DFT results

crystal & symmetry & method & result \\
\hline
ordered ZnS$_{0.4}$Se$_{0.4}$Te$_{0.2}$ & I$\bar{4}$m2 & Stillinger-Weber (force field) & Hill shear modulus 30.51 GPa; Hill Young's modulus E$_H$ 81.70 GPa; elastic constant C$_{11}$ 143.5 GPa; elastic constant C$_{12}$ 55.42 GPa; elastic constant C$_{13}$ 65.14 GPa; elastic constant C$_{33}$ 106.5 GPa \\
SrTiNiAs$_2$ (strontium titanium nickel arsenide) & I$\bar{4}$m2 & PET-OMat-S (machine-learned potential) & Hill shear modulus 28.47 GPa; Hill Young's modulus E$_H$ 74.48 GPa; elastic constant C$_{11}$ 113.2 GPa; elastic constant C$_{12}$ 45.71 GPa; elastic constant C$_{13}$ 46.47 GPa; elastic constant C$_{33}$ 83.47 GPa \\
Ba$_3$Mg$_3$SbAs$_2$H$_3$ & R3 & PET-MAD-S 1.6 (machine-learned potential) & Hill shear modulus 24.79 GPa; Hill Young's modulus E$_H$ 60.76 GPa; highest phonon frequency at q = 0 for the cell used in the calculation 1074 cm^-1; mixing energy relative to BaMgAsH and BaMgSbH in the P3m1 structure 2.554 meV/atom; Poisson's ratio (Voigt–Reuss–Hill average) 0.225; polycrystalline P-wave velocity 3.974 km/s \\
CrGe$_4$ (chromium germanide) & Im$\bar{3}$m & MACE-MPA-0 (machine-learned potential) & Hill shear modulus 50.59 GPa; Hill Young's modulus E$_H$ 126.0 GPa; elastic constant C$_{11}$ 134.9 GPa; elastic constant C$_{12}$ 56.23 GPa; elastic constant C$_{44}$ 59.86 GPa; Poisson's ratio (Voigt–Reuss–Hill average) 0.245 \\